DFT results

When a (100) film of CePd2Si2 (t ≈ 8 Å, outermost Ce atoms replaced with Sr) is calculated with DFT-r2SCAN, the total magnetic moment per atom is 0.07 μ_B/atom. When MgFePd6 (P4/mmm) is calculated with TM, the total magnetic moment per atom is 0.54 μ_B/atom. When the (101) surface of Cr2CoB2 (P4/mbm) (9.1 Å film) is calculated with DFT-PBEsol (remark: doubtful), the total magnetic moment per atom is 0.02 μ_B/atom. We ran SCAN+rVV10 on ErV2Ga4 (I4/mmm) and found that its total magnetic moment per atom is 0.43 μ_B/atom. When KV2Br6 (P-31m) is calculated with DFT-HSE06, the total magnetic moment per atom is 0.56 μ_B/atom. When BaAuFeF6 (C2) is calculated with DFT-HSE06 (remark: doubtful: two programs disagree under PBEsol), the total magnetic moment per atom is 0.56 μ_B/atom. When Zr2Mn3Ge4 (Fmmm) is calculated with DFT-PBEsol, the total magnetic moment per atom is 0.55 μ_B/atom. When MnAgAl2 (P4/mmm) is calculated with r2SCAN+SOC, the total magnetic moment per atom is 0.72 μ_B/atom. When the (001) surface plane of Ti4VN4 (I4/m) (6.3 Å thick film) is calculated with r2SCAN+D3(BJ), the total magnetic moment per atom is 0.13 μ_B/atom. When the (100) surface of KMoPO5Cl (P4/nmm) (6.4 Å film) is calculated with rMS-RPBEl, the total magnetic moment per atom is 0.11 μ_B/atom. When TbTlSe2 (R-3m) is calculated with PBEsol+U, the total magnetic moment per atom is 1.49 μ_B/atom. We ran r2SCAN+rVV10 on Rh3NiGa2 (P-3m1) and found that its total magnetic moment per atom is 0.30 μ_B/atom. We ran DFT-PBEsol on the (10-10) surface of TaCo3 (P63/mmc) (8.8 Å film) and found that its total magnetic moment per atom is 0.56 μ_B/atom. We ran r2SCAN+rVV10 on Cr2TaNbC4 (R-3m) and found that its total magnetic moment per atom is 0.57 μ_B/atom. We ran DFT-HSE06 on the (100) surface plane of LuMn2Ge2 (I4/mmm) (7.7 Å thick film) and found that its total magnetic moment per atom is 1.37 μ_B/atom. When the (10-10) surface plane of TaCo (P6_3/mmc) (4.3 Å thick film) is calculated with mBEEF, the total magnetic moment per atom is 0.66 μ_B/atom. We ran DFT (LDA) on Ru7Co (P-6m2) and found that its total magnetic moment per atom is 0.13 μ_B/atom. When the (110) surface plane of Fe3CoNi (P4mm) (5.2 Å thick film) is calculated with HISS, the total magnetic moment per atom is 2.42 μ_B/atom. We ran HSE12 on a (110) film of Cs2CrF6 (~13 Å thick) and found that its total magnetic moment per atom is 0.22 μ_B/atom. We ran DFT-HSE06 on Pt2Ni8Ga (C2/m) and found that its total magnetic moment per atom is 0.62 μ_B/atom. When Mn2Fe3Pd (C2/m) is calculated with DFT-HSE06, the total magnetic moment per atom is 2.74 μ_B/atom. We ran DFT-PBEsol on the (10-10) surface plane of MgGdAg (P-62m) (6.6 Å thick film) (remark: not the ground state; doubtful: the cell's symmetry or starting geometry may have kept it from a lower structure) and found that its total magnetic moment per atom is 2.52 μ_B/atom. We ran HISS on MnFe3Co (Imm2) and found that its total magnetic moment per atom is 2.79 μ_B/atom. When the (11-20) surface plane of RbCrVCl6 (P312) (6.2 Å thick film) is calculated with DFT-HSE06, the total magnetic moment per atom is 0.67 μ_B/atom.